P63/mcm Hf5Ge3(10-10) on F-43m ZnS(110) was studied in r²SCAN+rVV10 with HSE06 band edges (remark: this method failed a lab check: a barrier's change between two metals on one substrate), where its electron barrier equals 0.884 eV and its hole barrier equals 2.52 eV. ZrN(100) on a Gd$_{2}$Ti$_{2}$O$_{7}$(100) substrate was studied in r²SCAN+rVV10, where its shortest distance across equals 2.03 Å and its interface dipole equals -2.78 eV. Within r²SCAN with HSE06 band edges, the La$_{5}$Si$_{3}$/Si(111) interface is found to have an electron barrier of 0.409 eV and a hole barrier of 0.710 eV. Within r2SCAN, calcium antimonide (CaSb) (P6$_{3}$/mmc, #194) is found to have a volume of 32 Å³ per atom. Within HSE06 + spin-orbit coupling, the Ga$_{0.4375}$Al$_{0.5625}$N/Al$_{0.8125}$In$_{0.1875}$N heterojunction (substrate: Mg$_{0.125}$Zn$_{0.875}$O(0001)) is found to have an electron barrier from the first layer into the second of -0.280 eV and a calculated first layer's gap of 3.95 eV. Within r²SCAN+rVV10 with HSE06 band edges, a ScGe(001) contact on hexagonal GaN(10-10) (remark: this method failed a lab check: a barrier's change between two metals on one substrate) is found to have an electron barrier of 0.650 eV and a hole barrier of 2.55 eV. Within r²SCAN+rVV10 with HSE06 band edges, the ZrMo$_{2}$O$_{8}$(11-1)/Sr$_{3}$SiO$_{5}$(110) heterojunction is found to have a valence offset (film less substrate) of -2.42 eV and a conduction offset (film less substrate) of -3.71 eV. WC(10-10) on a cubic ZnS(110) substrate was studied in r²SCAN+rVV10, where its shortest distance across equals 1.83 Å and its interface dipole equals 1.05 eV. Within r²SCAN+rVV10 with HSE06 band edges, R3m MoS2(0001) on I4/mmm KAgO(101) is found to have a valence offset (film less substrate) of -0.263 eV and a conduction offset (film less substrate) of -1.81 eV. Within r²SCAN+rVV10, Li$_{2}$Te(111) on a Mg$_{2}$Ge(111) substrate is found to have a work of separation of 0.961 J/m², a shortest distance across of 2.66 Å and an interface dipole of -0.728 eV. Within r²SCAN+rVV10, In(101) on an AlSb(111)B substrate (remark: this method failed a lab check: work of separation) is found to have a work of separation of 0.980 J/m². the Ga$_{0.8125}$In$_{0.1875}$As/Al$_{0.375}$Ga$_{0.625}$As$_{0.75}$Sb$_{0.25}$ heterojunction (substrate: GaAs(001)) was studied in HSE06 + spin-orbit coupling, where its electron barrier from the first layer into the second equals 0.519 eV, its hole barrier from the first layer into the second equals -0.141 eV, its calculated first layer's gap equals 1.03 eV and its calculated second layer's gap equals 1.41 eV. Y$_{2}$B$_{2}$O (R-3m, #166) was studied in r2SCAN, where its energy given off on taking up solid Mg equals 0.21 eV per Mg atom and its mass that the first step takes up as Mg equals 3.8 %. Within r²SCAN+rVV10 with HSE06 band edges, the NaBr(100)/ZnTe(100) heterojunction, fit 2 is found to have a valence offset (film less substrate) of -2.70 eV and a conduction offset (film less substrate) of 0.599 eV. the RbCl(100)/RbO(011) heterojunction was studied in r²SCAN+rVV10 with HSE06 band edges, where its valence offset (film less substrate) equals -3.76 eV and its conduction offset (film less substrate) equals -0.963 eV. MgO(100) on a BaZnO$_{2}$(01-12) substrate was studied in r²SCAN+rVV10, where its work of separation equals 0.835 J/m², its shortest distance across equals 2.00 Å and its interface dipole equals -0.0244 eV. Ba$_{3}$Cd$_{2}$Sb$_{2}$F$_{4}$ (I4/mmm, #139) was studied in HSE06, where its calculated least direct gap equals 1.08 eV and its calculated band gap with spin-orbit coupling equals 0.84 eV. Within r²SCAN+rVV10 with HSE06 band edges, a HfW$_{2}$(100) contact on triclinic HfZrO$_{4}$(001) [baddeleyite (001)] (remark: this method failed a lab check: a barrier's change between two metals on one substrate) is found to have an electron barrier of 1.28 eV and a hole barrier of 4.09 eV. Within r²SCAN+rVV10 with HSE06 band edges, the AlF$_{3}$(01-12)/BAs(110) heterojunction is found to have a valence offset (film less substrate) of -7.47 eV and a conduction offset (film less substrate) of 1.52 eV. Within r²SCAN+rVV10 with HSE06 band edges, the MgF$_{2}$(100)/CaSc$_{2}$O$_{4}$(001) heterojunction is found to have a valence offset (film less substrate) of -3.47 eV and a conduction offset (film less substrate) of 0.966 eV. Pt(100) on a PbCl$_{2}$(001) substrate, fit 3 was studied in r²SCAN+rVV10 (remark: this method failed a lab check: work of separation), where its work of separation equals 1.05 J/m². a vertical SiH/Bi$_{2}$Te$_{2}$S heterostructure of monolayers was studied in HSE06 with r²SCAN's spin-orbit shift, where its calculated upper sheet's gap equals 2.91 eV. Within r2SCAN, intermetallic W$_{9}$Re (P4/mmm, #123) is found to have a shear modulus of 160 GPa and a Young's modulus of 414 GPa. Within r²SCAN+rVV10 with HSE06 band edges, a δ-NbN(100) contact on CaO(100) (remark: this method failed a lab check: a barrier's change between two metals on one substrate) is found to have an electron barrier of 1.78 eV and a hole barrier of 3.53 eV.